First-principles data

MS2 gives a sheet of 1T-HfS2 [P-3m1] (1 layer) an electron affinity of 5.16 eV.
PBE predicts that ZrN [P6₃/mmc] (remark: doubtful) has a mean Fermi velocity of 4.767 10⁵ m/s.